Calculated properties

compound & symmetry & functional & result \\
\hline
C2H12ClNNa2O8P2 & P2_1/m & r2SCAN+rVV10 & mean Na on-site force constant 59 N/m; mean C on-site force constant 714 N/m; mean P on-site force constant 987 N/m; mean O on-site force constant 427 N/m; mean N on-site force constant 912 N/m; mean H on-site force constant 238 N/m \\
Ag2MnSiSe4 & Pmn2_1 & r2SCAN+rVV10 & mean Ag on-site force constant 52 N/m; mean Mn on-site force constant 93 N/m; mean Si on-site force constant 231 N/m; mean Se on-site force constant 134 N/m \\